Simulation summary

When a complex of a substitutional tin dopant and a carbon self-interstitial in diamond (carbon) (charge -2, Cs symmetry) is calculated with PBEsol at r2SCAN's lattice (remark: the defect has a further local mode, which wasn't calculated), the mean separation of the defect's carbon atom from 2 neighbouring carbon atoms is 1.352 Å.